{"formula": "rhombohedral AgAu8Cu6", "sg": "No. 148", "xc": "BLYP", "calculated electronic band gap [eV]": 0.00}
{"formula": "tetragonal Ta4N5", "sg": "No. 87", "xc": "r2SCAN", "calculated electronic band gap [eV]": 0.00}
{"formula": "Nb5IrRh4", "sg": "P4/mmm", "case": "(101) surface, 8.4 Å film", "xc": "EV93", "calculated electronic band gap [eV]": 0.00}
{"formula": "tetragonal SrRhZn", "sg": "No. 129", "case": "(100) surface plane, 11.2-Å-thick slab", "xc": "TM", "calculated electronic band gap [eV]": 0.00}
{"formula": "tetragonal Mn3SiC", "sg": "No. 140", "xc": "BEEF-vdW", "remark": "doubtful", "calculated electronic band gap [eV]": 0.00}
{"formula": "rhombohedral BaHfS3", "sg": "No. 167", "case": "(10-10) surface plane, 8.1-Å-thick slab", "xc": "r2SCAN", "calculated electronic band gap [eV]": 2.29}
{"formula": "Cd2MgZn5Te8", "sg": "Cm", "xc": "SCAN", "calculated electronic band gap [eV]": 1.37}
{"formula": "trigonal Ti2MoAl8Ni", "sg": "No. 156", "xc": "PBEsol", "calculated electronic band gap [eV]": 0.00}
{"formula": "tetragonal ScHfCoZn", "sg": "No. 99", "case": "(110) surface plane, 6.7-Å-thick slab", "xc": "HSE06", "calculated electronic band gap [eV]": 0.00}
{"formula": "Y2FeGa6", "case": "(111) thin film, ≈15-Å-thick layer with the outermost Ga substituted by Al, indices in the ordered crystal's lattice basis", "xc": "r2SCAN", "calculated electronic band gap [eV]": 0.00}
{"formula": "tetragonal Ca4In2O", "sg": "No. 141", "case": "(110) surface plane, 8.6-Å-thick slab", "xc": "BEEF-vdW", "calculated electronic band gap [eV]": 0.00}
{"formula": "orthorhombic Ba3Mg6Pt3AgAu2", "sg": "No. 42", "xc": "HSE06", "calculated electronic band gap [eV]": 0.00}
{"formula": "triclinic Ni8SnAs2", "sg": "No. 2", "case": "(001) surface plane, 12.0-Å-thick slab", "xc": "HSE06", "calculated electronic band gap [eV]": 0.00}
{"formula": "InGa4Sb5", "sg": "Imm2", "case": "(100) surface, 8.8 Å film", "xc": "HSE06", "calculated electronic band gap [eV]": 1.15}
{"formula": "tetragonal Zr2Ge", "sg": "No. 129", "case": "(001) surface plane, 7.7-Å-thick slab", "xc": "r2SCAN", "calculated electronic band gap [eV]": 0.00}
{"formula": "tetragonal MgZn2Al2", "sg": "No. 139", "case": "(100) surface plane, 11.6-Å-thick slab", "xc": "HSEsol", "calculated electronic band gap [eV]": 0.00}
{"formula": "NiAl5", "sg": "P-3m1", "xc": "HSE06", "calculated electronic band gap [eV]": 0.00}
{"formula": "rhombohedral Ag6NbSbSe6Te2", "sg": "No. 160", "xc": "N12-SX", "calculated electronic band gap [eV]": 1.48}
{"formula": "Ti3AsSe3", "sg": "P63/m", "case": "(0001) surface, 3.5 Å film", "xc": "HSE06", "calculated electronic band gap [eV]": 0.94}
{"formula": "cubic ScZrIrAg", "sg": "No. 216", "xc": "HSE06", "calculated electronic band gap [eV]": 0.00}
{"formula": "Ca2Cu3", "case": "(10-10) thin film, about 11 Å thick, with lithium in place of the outermost calcium", "xc": "HSE06", "calculated electronic band gap [eV]": 0.00}
{"formula": "trigonal TiPd7Cu4", "sg": "No. 164", "case": "(10-10) surface plane, 3.7-Å-thick slab", "xc": "r²SCAN+SOC", "calculated electronic band gap [eV]": 0.00}
{"formula": "orthorhombic CaY2Se4", "sg": "No. 74", "case": "(110) surface plane, 11.6-Å-thick slab", "xc": "PBEsol", "calculated electronic band gap [eV]": 1.46}
{"formula": "CaMg5Sn6", "case": "(010) thin film, approximately 14 Å in thickness, {110}-oriented in the parent tetragonal frame, lithium in place of the outermost magnesium", "xc": "HSE03", "calculated electronic band gap [eV]": 0.00}
{"formula": "K2NiF4-type Ca2SiO4", "case": "(001) surface plane, 11.6-Å-thick slab", "xc": "HSE06", "calculated electronic band gap [eV]": 4.16}
{"formula": "monoclinic Sc2Se3", "sg": "No. 11", "case": "(010) surface plane, 3.8-Å-thick slab", "xc": "HSE06", "calculated electronic band gap [eV]": 2.78, "lab value": "bulk Sc2Se3 (Fddd): band gap = 2.13 eV"}
{"formula": "tetragonal IrIn2", "sg": "No. 140", "case": "(101) surface plane, 12.8-Å-thick slab", "xc": "HSE06", "calculated electronic band gap [eV]": 0.00}
{"formula": "W2N3", "sg": "P63/mmc", "xc": "HSE12s", "calculated electronic band gap [eV]": 0.00}
{"formula": "Li3As", "sg": "P63/mmc", "case": "(0001) surface, 7.8 Å film", "xc": "HSE06", "calculated electronic band gap [eV]": 1.84}
{"formula": "tetragonal LaIr2GaGe", "sg": "No. 129", "case": "(100) surface plane, 12.6-Å-thick slab", "xc": "HSE06", "calculated electronic band gap [eV]": 0.00}
{"formula": "hexagonal Zr4SnPN2", "sg": "No. 187", "case": "(11-20) surface plane, 8.3-Å-thick slab", "xc": "HSE06", "calculated electronic band gap [eV]": 0.00}
{"formula": "NiHfAs2", "case": "(100) thin film, ≈10-Å-thick layer with the outermost As substituted by P, indices in the ordered crystal's lattice basis", "xc": "HSEsol", "calculated electronic band gap [eV]": 0.00}